DFT results

Al3 Nb1 in I4/mmm, Cl_i migration by r²SCAN (remark: not checked against measurements) -> migration barrier for diffusion within the (001) plane (without zero-point energy) 0.69 eV, migration barrier for diffusion within the (001) plane (with zero-point energy) 0.67 eV
water-induced splitting of the B(OH)2-OSi(OH)3 cluster (borosilicate glass model) at its B-O linkage in aqueous medium, 4 additional explicit water molecules, pure water, associative mechanism by ωB97M-V/C-PCM//B3LYP-D4 (remark: this method missed its lab check; in ωB97M-V/SMD it lies below a neighboring minimum, so is no barrier from that side) -> Gibbs energy of the second transition state relative to the separated reactants (H transfer, 25 °C) 47.6 kJ/mol
α-cristobalite SiO2(101) surface with 4.9 single silanol groups per nm², band of the O-H stretch of OH bonded to Hf and Si (one mode per cell) at the reacting site after the step O-H* + Hf(OiPr)4 → O-Hf(OiPr)3* + iPrOH, lateral cell size 1.6 nm² by r²SCAN+rVV10 (remark: not checked against measurements; the product may have lower forms) -> infrared intensity (per cell, field normal to the surface) 10 km/mol
As dangling bond, one As, one Ga and one In backbond, near the Al2O3/In0.5Ga0.5As(001) interface with As-terminated In0.5Ga0.5As, 1.4 Å into the In0.5Ga0.5As from interface 2, the lower As-terminated (001) face of In0.5Ga0.5As against Al2O3, total charge 0, reaction: As• + HF → As-F + H by HISS (remark: one path at one site in one model; the dangling bond's spin starts on another atom; not checked against measurements) -> reaction energy from separated reactants to separated products 1.98 eV
amorphous indium gallium zinc oxide with an atomic ratio of In:Ga:Zn = 1:4:1, O atom (bonded to 3 Ga; 2.68 Å from the defect) (the lower in coupling of 2 such) at an O vacancy holding one H (charge +1; as H on metal; the missing O was bonded to 1 In and 2 Ga; nearest metals Ga at 1.8 Å, Ga at 1.9 Å, In at 2.4 Å, Ga at 3.2 Å and Ga at 3.5 Å) by r²SCAN (remark: such values missed their lab check; a learned potential made the glass) -> quadrupole coupling C_Q of ¹⁷O 6.04 MHz, field-gradient asymmetry η 0.47
oxidation of the Ge–Se bond in the GeSe cluster model GeH2(OH)-SeGeH3 by H2O2 in aqueous solution, 3 additional explicit water molecules, 1 M etchant, stepwise oxidation by ωB97M-V/SMD//B3LYP-D4 (remark: this method missed its lab check) -> Gibbs energy of the reactant complex relative to the separated reactants (25 °C) 22.9 kJ/mol, Gibbs energy of the first intermediate relative to the separated reactants (with the bond whole after the oxidant has split, 25 °C) -77.0 kJ/mol, Gibbs energy of the second transition state relative to the separated reactants (2 H transfers, 25 °C) -59.1 kJ/mol, Gibbs energy of the second intermediate relative to the separated reactants (with the bond whole after the oxidant has split, 25 °C) -93.7 kJ/mol, Gibbs energy of the third transition state relative to the separated reactants (Ge-O forms, Ge-Se breaks and H transfer, 25 °C) -77.0 kJ/mol, Gibbs energy of the product complex relative to the separated reactants (25 °C) -173.2 kJ/mol
Pca2₁ Hf0.5Zr0.5O2 with Sc on 9.38% and V on 9.38% of the cation sites, fully relaxed, one Hf13Zr13Sc3V3O64 special quasirandom structure (SQS), single-domain, x_1 along the long axis and x_3 along P, with P referenced to fluorite by HSE06 (remark: not checked against measurements) -> elastic constant C44 74 GPa, elastic constant C55 38 GPa, elastic constant C66 54 GPa
clean RuAl(110) slab, surface Ru atom (bonded to 6 Al and 4 Ru, and to Mg of the adsorbate; level with the adsorbate-free surface's top heavy atom; one of 2 alike) beside intact adsorbed MgCp2, at a coverage of 1.00/nm² by RPBE ΔSCF on r²SCAN+rVV10 geometries (remark: its lab check passed, but had no case like this; partly dissociated, with a bond stretched by over 18%; its calibration, in a metal, may not carry over; at best metastable, as a reacted form is lower) -> core-level Ru 3d5/2 binding energy (from the Fermi level, calibrated to one measured line) 278.59 eV